Calculated properties

We ran DFT (r2SCAN) on EuSiO₂(OH)₂ (C2) (remark: the magnetic order is undecided) and found that its maximum local moment m_max is 6.78 Bohr magnetons, its saturation magnetic polarisation J_s is 0.90 T and its energy advantage of parallel spin alignment over the best alternative arrangement is 1 meV per magnetic atom.
We ran DFT-PBE on Rb₂AgTaSe₄ (Fddd) and found that its ρ is 3.37 g/cc, its energy relative to competing phases is -20 meV per atom and its crystal binding energy relative to isolated atoms is 3.72 eV atom⁻¹.
When Cr₄B₆O₁₅ (P2₁) is calculated with r²SCAN+U (remark: the magnetic order is undecided), the magnetic moment is 0.00 μB/atom.
When Sr₃Co₂IrO₉ (Cm) is calculated with r²SCAN+U, the ρ is 6.56 g/cc and the energy relative to competing phases is 44 meV per atom.
When chalcopyrite ZnSiAs₂ is calculated with r²SCANh, the calculated band gap is 1.87 eV. As measured, it has a band gap of 1.7 eV (chalcopyrite, 298 K).
When Cs8Te3 (Pmmm) is calculated with DFT (r2SCAN), the mean atomic volume is 68.3 Å³ per atom.
When NaLaS₂ (I4₁/amd) is calculated with r²SCANh, the calculated smallest valence-to-conduction band separation at the same k-point is 3.39 eV, the ρ is 3.68 g/cc and the energy relative to competing phases is -59 meV per atom.
We ran DFT (r2SCAN) on K2Cu3RhO6 (R-3m) and found that its mean atomic volume is 15.6 Å³ per atom.